Calculated properties

| Formula | System | Functional | Remark | Result |
|---|---|---|---|---|
| a-InGaZnO4 model prepared by cooling at 3 K/ps | O atom (bonded to 1 In and 2 Ga; 3.67 Å from the defect) at an O vacancy (charge +2; the missing O was bonded to 1 In, 1 Ga and 2 Zn; nearest metals Zn at 2.1 Å, Zn at 2.3 Å, In at 2.5 Å, Zn at 3.0 Å and Ga at 3.1 Å) | r²SCAN | not checked against measurements; a learned potential made the glass; includes a lasting rearrangement of the glass; without the cell's charged background, about 0.2 eV higher per unit of positive charge; with the core hole its sign may differ | initial-state O 1s binding-energy shift (relative to its element's mean in the defect-free film) -0.23 eV; initial-state O 1s binding-energy shift (relative to the same atom without the defect) -0.45 eV |
| c-BAs | V_As, q = +1, no scattering by free electrons or holes | r2SCAN + T-matrix and Boltzmann transport | this method missed its lab check on dopants that give free carriers; rough, as it's largely extrapolated to long waves; a lower structure may have been missed; this charge state may not be the stable one | lattice thermal conductivity at 300 K (1e21 defects/cm³) 32.3 W/(m K) |
| amorphous In-Ga oxide (In:Ga = 1:1) | In atom (bonded to 7 O; 2.61 Å from the defect) at an O vacancy holding two H (charge +2; as one H on metal and a hydroxyl; the missing O was bonded to 1 In and 2 Ga; nearest metals Ga at 1.6 Å, In at 2.1 Å, Ga at 2.7 Å, Ga at 3.0 Å and In at 3.2 Å) | LAK on r2SCAN geometries | such values missed their lab check, which had only other elements; a learned potential made the glass | quadrupole coupling C_Q of ¹¹⁵In -204 MHz |
| SiMe3F adsorbed on bare Cu(111) | coverage 1.14 per nm², intact | vdW-DF2 | the same calculation in r2SCAN+rVV10 missed its lab check | adsorption energy (negative if bound) -0.34 eV |
| wurtzite AlN with 8.33% La on the cation sublattice | stress-free, Al44La4N48 SQS supercell, one configuration | GGA-PBEsol | the same calculation in r2SCAN+rVV10 missed its lab check | electromechanical coupling kt² 7.2 % |
| Te_S in free-standing monolayer 1T-ZrS2 | - | r2SCAN+rVV10 | - | most stable charge with Fermi level in mid gap 0.00 e |
| vacant O site near the boundary between Al2O3 and GaN(0001) | 4.8 Å into the amorphous Al2O3 from interface 1, the Ga face, (0001), of GaN against Al2O3, total charge 0, reaction: the O vacancy + H2 → 2 H on its cations | HSE | one path at one site in one model; not checked against measurements | energy of the initial state relative to the neutral site alone and H2 in the gas 1.13 eV; energy of the transition state relative to the neutral site alone and H2 in the gas 2.18 eV; energy of the final state relative to the neutral site alone and H2 in the gas 0.03 eV |
| clean Mo(110) | reaction [C6H5N]H* + MoCp2H2 → [C6H5N]MoH(C5H5)2* + H2 (MoCp2H2 = bis(cyclopentadienyl)dihydridomolybdenum) at a full inhibitor layer of aniline (bound by aniline → C6H6N* + ½ H2; 2.6 per nm²), 1.54 nm² supercell | rev-vdW-DF2//r2SCAN+rVV10 | not checked against measurements; from a constrained structure, not a true saddle | transition-state energy (relative to the separated reactants) 2.72 eV; activation barrier (from the adsorbed state) 3.40 eV |